Simulation summary

With r2SCAN+rVV10, we obtain for a freestanding (100)-oriented ZrO2 thin film 6 cation layers thick, cut from the ferroelectric orthorhombic Pca2_1 phase (polar axis c, 1×2 cell, bare, doped with 1 Ti for Zr per 51 Å² cell, dopants in the middle layers) (remark: not checked against measurements; includes the doped film's leaving its phase) a mean effective coordination number of Ti of 5.1, a mean bond length of Ti of 1.940 Å, a mean Bader charge of Ti of 2.33 e and a mean change in the bond vectors far from the dopants of 0.35 Å.